{"formula": "LiMgN₆Sc₃V₂", "sg": "No. 160", "case": "double counting: fixed, bands: r2scan, kelvin: 600", "xc": "r2SCAN+DMFT at 600 K with a fixed double counting, paramagnetic", "paramagnet's gap by DMFT [eV]": 0.0, "paramagnet's largest lasting local moment along one axis by DMFT [μB]": 1.08, "largest instantaneous local moment along one axis by DMFT [μB]": 2.00}